Calculated properties

At the SCAN+rVV10 level, CuSbTe (Pnma, #62) shows a calculated energy band gap of 0.0 eV. According to BEEF-vdW, the point defect Au_Ni in NiCo2O4 (I41/amd, #141) (site fraction 1/4) (remark: doubtful: it includes the strain energy of another functional's geometry) has a substitution energy E_sub of 2.7 eV. According to r2SCAN, Cl substituting for Te in PtTe2 (P-3m1) (1 in 18) has a lattice parameter a of 4.027 Å, a lattice parameter c of 5.617 Å, a mean dopant–neighbour distance over the 3 closest atoms of 2.772 Å and a per-atom volume change ΔV/V_0 of 0.469 %. According to r2SCAN+rVV10+SOC, the (110) surface of HfPd2Cu (P4/mmm) (7.1 Å film) (remark: doubtful: it includes the strain energy of another functional's geometry) has an E_surf of 1.8 J/m^2. At the r2SCAN level, the neutral point defect Ta_W (site 4 of 6) in TaNbW14 (Cmmm, #65) (32-atom supercell, referenced to the pure elements) shows a defect formation energy of -0.3 eV. According to HISS, the (11-20) surface plane of CsCaSbBr6 (P312, #149) (t_film = 11.0 Å) has a calculated lowest direct bandgap of 3.861 eV. At the LDA level, CoNiCu4 (Cm, #8) shows a density of states within about 0.2 eV of the Fermi energy of 0.845 states/eV per atom, a degree of spin polarisation around E_F of -51.53 % and a largest local magnetic moment (spin contribution) of 1.386 μ_B. At the HSE06 level, the point defect Co_Pd in SrMgPdSi2 (I-4m2, #119) (site fraction 1/5) (remark: doubtful: it includes the strain energy of another functional's geometry) shows a substitution energy E_sub of 1.5 eV. According to r2SCAN, the (001) surface plane of AgNiO2 (C2/c, #15) (t_film = 5.0 Å) has a conduction band minimum below the vacuum level of 5.1 eV. According to LDA, the point defect Br_P in chalcopyrite CdGeP2 (site fraction 1/16) (remark: doubtful: it includes the strain energy of another functional's geometry) has a substitution energy E_sub of 0.4 eV. According to r2SCAN+D3(BJ), the (010) surface plane of GeSiCSn (Pmm2, #25) (t_film = 16.9 Å) has an E_surf of 1.3 J/m^2. According to r2SCAN+rVV10, the (0001) surface plane of Ag7Cu2 (R-3, #148) (t_film = 13.6 Å) has an E_surf of 1.2 J/m^2. At the HSE06 level, the (100) surface plane of NaCdPS4 (I-4, #82) (t_film = 9.6 Å) shows an ionisation energy of 6.6 eV. At the HSE06 level, vanadium incorporated on the Ta sublattice (site 1 of 2) in Ta2W2MoSi10 (Fmm2, #42) (site fraction 1/6) shows a density of states within about 0.4 eV of the Fermi energy of 0.182 states/eV per atom. According to r2SCAN+rVV10, the point defect Cu_Cr in Mo7Cr (R-3m, #166) (site fraction 1/4) (remark: doubtful) has a substitution energy E_sub of 0.6 eV. At the r2SCAN level, the point defect Pt_Ag in CuAl2-type AgIn2 (site fraction 1/8) shows a substitution energy E_sub of -1.3 eV.